Simulation summary

When cubic InAuNiSc (F-43m, No. 216) is calculated with DFT-r2SCAN, the Sc 3d electron count per atom (filled states) is 1.9, the DOS-weighted average of E − EF over occupied Sc 3d states is -2.45 eV, the Ni 3d electron count per atom (filled states) is 9.0, the DOS-weighted average of E − EF over occupied Ni 3d states is -1.49 eV, the Au 5d electron count per atom (filled states) is 9.5 and the DOS-weighted average of E − EF over occupied Au 5d states is -5.49 eV.
We ran DFT-r2SCAN on tetragonal In2LaCa (P4/mmm, No. 123) and found that its La 5d electron count per atom (filled states) is 2.2, its DOS-weighted average of E − EF over occupied La 5d states is -1.76 eV, its La 4f electron count per atom (filled states) is 0.1, its DOS-weighted average of E − EF over occupied La 4f states is -0.99 eV, its In 5s electron count per atom (filled states) is 1.4 and its DOS-weighted average of E − EF over occupied In 5s states is -5.37 eV.
We ran r²SCAN+U+rVV10 on monoclinic CuAgRbCl5 (C2/c, No. 15) and found that its Rb 4p electron count per atom (filled states) is 6.0, its centre of gravity of the occupied Rb 4p states with respect to the top of the valence band is -8.71 eV, its Ag 4d electron count per atom (filled states) is 9.5, its centre of gravity of the occupied Ag 4d states with respect to the top of the valence band is -3.19 eV, its Cu 3d electron count per atom (filled states) is 9.3 and its centre of gravity of the occupied Cu 3d states with respect to the top of the valence band is -3.43 eV.
When monoclinic NiCuF4 (Pc, No. 7) is calculated with r²SCAN+U, the Cu 3d electron count per atom (filled states) is 9.1, the centre of gravity of the occupied Cu 3d states with respect to the top of the valence band is -2.93 eV, the Ni 3d electron count per atom (filled states) is 8.1, the centre of gravity of the occupied Ni 3d states with respect to the top of the valence band is -1.80 eV, the F 2p electron count per atom (filled states) is 5.7 and the centre of gravity of the occupied F 2p states with respect to the top of the valence band is -3.34 eV.